r2SCAN, without spin-orbit coupling, over all directions run on K2SnSi3O9·H2O (P21/c) finished: mean electron effective mass = 0.50 m_e
HSE run on As2 Be1 In2 P2 Sn1 (Fmm2) finished: theoretical band gap = 1.19 eV
r2SCAN+rVV10 run on Mg1 S2 V1 (R-3m) finished: volume = 16.7 Å³/atom
PBEsol, with the gap widened to HSE06's run on Pt1 Sn1 Zr1 (F-43m), carriers: holes finished: electronic permittivity with the gap widened to HSE06's = 15.9, static permittivity with the gap widened to HSE06's = 19.9
Boltzmann transport with scattering in proportion to the density of states (r2SCAN's bands fitted to HSE06's, with spin-orbit coupling) run on Co2 Ge5 Li3 Ni3 Sc1 Ti4 (C2), temperature: 600, bands: hse06, doping: 21 finished: Seebeck coefficient with 10²¹ electrons per cm³ at 600 K, with scattering in proportion to the density of states = -77 μV/K, Seebeck coefficient with 10²¹ holes per cm³ at 600 K, with scattering in proportion to the density of states = 119 μV/K
HSE run on Mg13Se7S6 (R-3), temperature: 300 finished: lattice thermal conductivity along c at 300 K by the Boltzmann equation in HSE06 = 2.90 W/(m K)
r²SCAN run on β-silver gallium oxide finished: lattice thermal conductivity along a at 300 K by the Boltzmann equation in r2SCAN = 0.75 W/(m K), lattice thermal conductivity along b at 300 K by the Boltzmann equation in r2SCAN = 1.03 W/(m K), lattice thermal conductivity along c at 300 K by the Boltzmann equation in r2SCAN = 0.89 W/(m K), free path beyond which half of the heat is carried at 300 K by the Boltzmann equation in r2SCAN = 2.2 nm, mean lattice thermal conductivity with one isotope of each element at 300 K by the Boltzmann equation in r2SCAN = 0.89 W/(m K), share of the heat-carrying phonons' scattering that is by four-phonon collisions at 300 K by the Boltzmann equation in r2SCAN = 32.2 %
DD-r2SCANH run on Mg3N2 (magnesium nitride) (R-3c) finished: theoretical band gap = 2.93 eV; vs experiment: Mg3N2 (anti-bixbyite, Ia-3): band gap 2.8 eV
r2SCAN+rVV10 run on Ga2 Si1 Te1 (I-42d) finished: theoretical least direct gap = 1.18 eV
r²SCAN run on HgCdIn2 (P4/mmm) finished: density = 9.17 g/cm³, energy above competing phases = 42 meV/atom, cohesive energy = 1.55 eV/atom, states at Fermi level = 0.45 per eV per atom
r²SCAN run on BaLaSbTe (P4/mmm) finished: density = 5.57 g/cm³, cohesive energy = 4.41 eV/atom
r²SCAN run on AgGa2Si2AsP4 (P21) finished: formation energy = -0.28 eV/atom
r2SCAN+rVV10 run on B2 F7 N1 O1 (P1) finished: density = 2.38 g/cm³, energy above competing phases = -15 meV/atom, cohesive energy = 4.82 eV/atom
r²SCAN run on CaB2O4 (Pbcn) finished: density = 2.72 g/cm³, energy above competing phases = 17 meV/atom, cohesive energy = 6.58 eV/atom; vs experiment: density 2.7 g/cm³ (orthorhombic)
r2SCAN+rVV10 run on Ga1 Pt4 Zn3(401) (Pmmm) finished: surface energy = 1.60 J/m2
G0W0@r2SCAN run on Al1 Rh1 Se3 (R3m), start: r²SCAN finished: least direct gap by G0W0 from r2SCAN = 1.62 eV, excess of the least direct gap over the band gap by G0W0 from r2SCAN = 0.15 eV